Computed values

compound & space group & system & theory & surface energy σ [J m-2] \\
\hline
Zn2Ag2Ca & I4/mmm, no. 139 & (100) slab, 4.2 Å thick layer & PET-MAD-S 1.6 (machine-learned potential) & 0.86 \\